compound	space group	system	theory	formation energy with Fermi level at valence band top (charge +1) [eV]	formation energy with Fermi level at valence band top (charge 0) [eV]	formation energy with Fermi level at valence band top (charge -1) [eV]
C<sub>15</sub>H<sub>18</sub>N<sub>2</sub>O<sub>2</sub>S	P-1	carbon vacancy, 2i site at (0.37, 0.86, 0.6), in equilibrium with the host's decomposition products	r2SCAN+rVV10 with HSE06 band edges	0.18	0.22	4.45